First-principles data

Compound; Symmetry; Theory; Colour CIELAB (L*); Colour CIELAB (a*); Colour CIELAB (b*); Colour CIELAB (C*)
ordered Sr0.5Ca0.5Zn2; Imm2; r2SCAN; 84; -1; 2; 2
Zn6PtRh; Fmmm; r2SCAN; 84; 2; 6; 6